Simulation summary

Compound	System	Theory	Remark	Cu 2p3/2 binding energy (referenced to the Fermi level, calibrated to one measured line) [eV]	Binding energy offset of the copper 2p3/2 photoemission peak from the substrate's own peak [eV]
bare Cu(111) slab	surface Cu atom (bonded to 9 Cu, and to Cl and Ta of the adsorbate; 0.1 Å above the adsorbate-free surface's top heavy atom; one of 3 alike) beside the adsorbed product of the step TaCl5 → TaCl4* + Cl*, coverage 1.14 per nm²	RPBE ΔSCF on r²SCAN+rVV10 geometries	its lab check passed, but had no case like this; the product may have lower forms	932.64	-0.17